BiGd4SbS4 (#123) / r2SCAN / E_f: -1.51 eV atom⁻¹
Ge2Si (#139), initialized in the MoSi2-type phase / RPA@r2SCAN / E_f: 0.63 eV atom⁻¹
La2BaO4 (#227) / HSE06 / E_f: -3.33 eV atom⁻¹
Cu3Ta2 (#139) / revTPSS (remark: doubtful: it includes the strain energy of another functional's geometry) / E_f: 0.13 eV atom⁻¹
CsCl-type RhMn / PBEsol / E_f: -0.08 eV atom⁻¹
chalcopyrite zinc silicon phosphide / r2SCAN / E_f: -0.40 eV atom⁻¹; vs experiment: formation enthalpy = -123.9 kJ/mol
Sn2FeNb6 (#189) / OFR2 (remark: doubtful: it includes the strain energy of another functional's geometry) / E_f: -0.10 eV atom⁻¹
CrCuTe2 (#166) / PET-OMat-S (machine-learned potential) / E_f: -0.03 eV atom⁻¹